1. Co3Ru3Ni2Cu6 [Amm2]: N12 (remark: doubtful: it includes the strain energy of another functional's geometry) mixing energy relative to Co3NiCu3 and Ru3NiCu3 in the I4mm structure 20.57 meV per atom